Computed values

Calculations on a neutral vacancy on the magnesium sublattice (V_Mg) in AlCuMg3PdY3 (P3) (periodic cell with 27 atoms) with r2SCAN yield a density of states N(E) averaged over approximately EF ± 0.4 eV of 0.711 states/eV per atom.
Calculations on the La-Pd-Sn compound La4PdSn3 (Pmm2) with PBEsol yield a density of states N(E) averaged over approximately EF ± 0.4 eV of 0.924 states/eV per atom.
With PBEsol, we obtain for a neutral vacancy on the tin sublattice (V_Sn) (next to 3 In, 4 Ni and 2 Rh) in Rh-Ni-In-Sn compound RhNi5In3Sn3 (Pmm2) (periodic cell with 24 atoms) a density of states N(E) averaged over approximately EF ± 0.4 eV of 0.527 states/eV per atom.
Calculations on a neutral vacancy on the silicon sublattice (V_Si) (site 3 of 7) in GeNi7PdSi7 (Pm) (periodic cell with 32 atoms) with vdW-DF2 yield a density of states N(E) averaged over approximately EF ± 0.4 eV of 0.313 states/eV per atom.
Calculations on zirconium tin antimonide (Zr5SnSb2) (C2/c) with r2SCAN yield a density of states N(E) averaged over approximately EF ± 0.4 eV of 0.724 states/eV per atom.
With r2SCAN, we obtain for scandium ruthenium germanide (Sc4Ru7Ge6) (Im-3m) a density of states N(E) averaged over approximately EF ± 0.4 eV of 0.705 states/eV per atom.
Calculations on I substituting for Te in VPt2Se4Te2 (C2/m) (1 in 6) with r2SCAN+D3(BJ) yield a density of states N(E) averaged over approximately EF ± 0.4 eV of 0.367 states/eV per atom, a DOS spin polarization near EF of 40.21 %, a total spin moment ms of the cell of 5.439 μ_B and a highest spin moment of any atom of 1.886 μ_B.
Calculations on Mo substituting for Ta in TiNb2TaC4 (P4/mmm) (1 in 4) with r2SCAN+SOC yield a density of states N(E) averaged over approximately EF ± 0.4 eV of 0.339 states/eV per atom.
With HSE06, we obtain for a neutral In vacancy (4-fold site) in BaPtPdIn2 (P4/nmm) (30-atom cell) a density of states N(E) averaged over approximately EF ± 0.4 eV of 0.437 states/eV per atom.
Calculations on a cadmium substitutional on copper (Cd_Cu) (next to 4 Ag, 4 Co and 4 Cu) in Co-Ag-Cu compound CoAgCu3 (I4mm) (1-in-15 replacement) with r2SCAN yield a density of states N(E) averaged over approximately EF ± 0.4 eV of 0.444 states/eV per atom, a DOS spin polarization near EF of -43.62 %, a total spin moment ms of the cell of 8.676 μ_B and a highest spin moment of any atom of 1.845 μ_B.
Calculations on a neutral vacancy on the silicon sublattice (v_Si) (next to 4 Si, 2 Ta, 1 Ti and 1 V) in titanium tantalum vanadium silicide (TiTa2VSi8) (C2) (periodic cell with 36 atoms) with MGGAC yield a density of states N(E) averaged over approximately EF ± 0.4 eV of 0.389 states/eV per atom.
Calculations on a neutral vacancy on the carbon sublattice (v_C) (next to 3 Ti and 3 V) in tungsten titanium vanadium carbide (WTi2VC4) (R-3m) (periodic cell with 32 atoms) with r2SCAN+SOC yield a density of states N(E) averaged over approximately EF ± 0.4 eV of 0.380 states/eV per atom.
With BEEF-vdW, we obtain for a tantalum substitutional on vanadium (Ta_V) (6-fold site) in Mo2STe7V2 (P3m1) (1-in-6 replacement) a density of states N(E) averaged over approximately EF ± 0.4 eV of 0.432 states/eV per atom, a DOS spin polarization near EF of 11.60 %, a total spin moment ms of the cell of 5.98 μ_B and a highest spin moment of any atom of 1.243 μ_B.
Calculations on Cd substituting for Zn (12-fold site) in YPd4Zn8 (C2/m) (1 in 16) with SOGGA yield a density of states N(E) averaged over approximately EF ± 0.4 eV of 0.444 states/eV per atom.
Calculations on Sr6TaO8 (Fm-3m) with r2SCAN+SOC yield a density of states N(E) averaged over approximately EF ± 0.4 eV of 0.281 states/eV per atom.
With HSEsol+SOC, we obtain for nickel aluminum germanide (Ni2AlGe3) (C2221) a density of states N(E) averaged over approximately EF ± 0.4 eV of 0.205 states/eV per atom.
Calculations on neutral antisite bismuth on the magnesium sublattice (Bi_Mg) in Mg-Rh-Bi compound Mg3Rh3Bi (R-3m) (periodic cell with 28 atoms) with PBEsol yield a density of states N(E) averaged over approximately EF ± 0.4 eV of 0.495 states/eV per atom.
With MS-B86bl, we obtain for BaGe2PdSi (I4mm) a density of states N(E) averaged over approximately EF ± 0.4 eV of 0.345 states/eV per atom.
With HSE06+D3(BJ), we obtain for neutral antisite tellurium on the titanium sublattice (Te_Ti) in hafnium titanium telluride (Hf2TiTe6) (R-3) (periodic cell with 36 atoms) a density of states N(E) averaged over approximately EF ± 0.4 eV of 0.209 states/eV per atom.
With LDA, we obtain for a gallium substitutional on silicon (Ga_Si) (next to 1 Hf, 3 Ni, 1 Si and 4 Zr) in hafnium zirconium nickel silicide (Hf2ZrNi2Si3) (C2/m) (dopant: Ga, 8.33%) a density of states N(E) averaged over approximately EF ± 0.4 eV of 0.572 states/eV per atom.
With r2SCAN, we obtain for neutral antisite hafnium on the zirconium sublattice (Hf_Zr) in yttrium hafnium zirconium nitride (Y2HfZrN4) (P2/m) (periodic cell with 64 atoms) (remark: doubtful) a density of states N(E) averaged over approximately EF ± 0.4 eV of 0.260 states/eV per atom.
With PBEsol, we obtain for Al4CoIr2Ru5Ti4 (I4mm) (short dopant–dopant distance) a density of states N(E) averaged over approximately EF ± 0.4 eV of 0.298 states/eV per atom and a defect–defect interaction energy (negative if attractive) of 0.225 eV.
With r2SCAN+D3(BJ), we obtain for a niobium substitutional on tantalum (Nb_Ta) (4-fold site) in S7Ta2TeW2 (P1) (1-in-4 replacement) a density of states N(E) averaged over approximately EF ± 0.4 eV of 0.438 states/eV per atom.
Calculations on a cobalt substitutional on palladium (Co_Pd) in Pd-Al compound PdAl2 (Fm-3m) (1-in-8 replacement) with PBEsol yield a density of states N(E) averaged over approximately EF ± 0.4 eV of 0.424 states/eV per atom.